First-principles data

gas-phase protolysis Si(CH3)3(N(CH3)2) + HI → SiI(CH3)2(N(CH3)2) + CH4
functional: PW6B95-D3(BJ)//ωB97X-D3(BJ)
ΔH of reaction at 298 K: -113.7 kJ mol⁻¹

gas-phase reaction Al(MeCp)Cl2 → AlHCl2 + cyclo[C(CH2)CHCHCHCH]
functional: rev-vdW-DF2//PBE0-D3(BJ)
remark: not checked against measurements
molar reaction enthalpy at 298 K: 181.4 kJ mol⁻¹

gas-phase reaction CH3F → CH2F + H
functional: ωB97M-V//PBE0-D3(BJ)
remark: not checked against measurements
molar reaction enthalpy at 298 K: 420.3 kJ mol⁻¹

the gas-phase reaction AlH2Cl → AlCl + H2
functional: ωB97M-V//PBE0-D3(BJ)
remark: not checked against measurements
molar reaction enthalpy at 298 K: 60.3 kJ mol⁻¹

the gas-phase reaction TiF4 → TiF3 + F
functional: r2SCAN+rVV10//PBE0-D3(BJ)
molar reaction enthalpy at 298 K: 586.4 kJ mol⁻¹

gas-phase reaction W(OtBu)6 + NH3 → W(NH2)(OtBu)5 + tBuOH
functional: r2SCAN-D4//PBE0-D3(BJ)
remark: not checked against measurements
enthalpy change of the reaction at 298 K: 44.6 kJ mol⁻¹

gas-phase reaction W(NtBu)2(OtBu)2 → W(NtBu)2(OH)(OtBu) + Me2C=CH2
functional: PBE0-D3(BJ)
remark: not checked against measurements
enthalpy change of the reaction at 298 K: 81.5 kJ mol⁻¹
reaction entropy change at 298 K, 1 bar: 200 J/(mol K)

homogeneous gas reaction Al(CH3)3 + H → Al(CH2)(CH3)2 + H2 (abstraction by H)
functional: CCSD(T)//ωB97X-D3(BJ)
ΔH of reaction at 298 K: -26.9 kJ mol⁻¹

gas-phase ligand substitution of TiI4 with SiH3N(CH3)2, giving Ti(N(CH3)2)I3 and releasing SiH3I
functional: CCSD(T)//ωB97X-D3(BJ)
remark: not checked against measurements
ΔH of reaction at 298 K: -8.7 kJ mol⁻¹

gas-phase reaction SiEt4 → SiHEt3 + C2H4
functional: CCSD(T)//PBE0-D3(BJ)
remark: not checked against measurements
enthalpy change of the reaction at 298 K: 125.2 kJ mol⁻¹

gas-phase reaction VO(OiPr)3 → V(O)H(OiPr)2 + Me2CO
functional: ωB97M-V//PBE0-D3(BJ)
remark: not checked against measurements
enthalpy change of the reaction at 298 K: 166.9 kJ mol⁻¹
Gibbs free energy of reaction at 298 K and 1 bar: 105 kJ mol⁻¹
Gibbs free energy of reaction at 500 K and 1 bar: 63 kJ mol⁻¹
Gibbs free energy of reaction at 700 K and 1 bar: 21 kJ mol⁻¹

gas-phase reaction RuO4 + SiH3OH → RuO3(OSiH3)(OH), second reactant: a molecular model of a lone silanol, in its smallest model; surface modeled: silica
functional: r2SCAN-D4//ωB97X-D3(BJ)
remark: not checked against measurements; a species has a lower, rearranged form
ΔH of reaction at 298 K: 73.6 kJ mol⁻¹

gas-phase silylation MoH2Cp2 + SiH4 → MoH(SiH3)Cp2 + H2
functional: PBE0-D3(BJ)//ωB97X-D3(BJ)
remark: not checked against measurements
ΔH of reaction at 298 K: -31.5 kJ mol⁻¹

gas-phase reaction Al(C2H5)Br2 → AlBr2 + C2H5
functional: r2SCAN+rVV10//PBE0-D3(BJ)
remark: not checked against measurements
molar reaction enthalpy at 298 K: 290.2 kJ mol⁻¹

gas-phase reaction NbEt5 → NbHEt4 + C2H4
functional: ωB97M-V//PBE0-D3(BJ)
remark: not checked against measurements
enthalpy change of the reaction at 298 K: 99.6 kJ mol⁻¹
Gibbs free energy of reaction at 298 K and 1 bar: 49 kJ mol⁻¹
Gibbs free energy of reaction at 500 K and 1 bar: 14 kJ mol⁻¹
Gibbs free energy of reaction at 700 K and 1 bar: -19 kJ mol⁻¹

the gas-phase protolysis AlH(CH3)2 + N2H4 → Al(NH2NH)(CH3)2 + H2
functional: CCSD(T)//ωB97X-D3(BJ)
ΔH of reaction at 298 K: -92.0 kJ mol⁻¹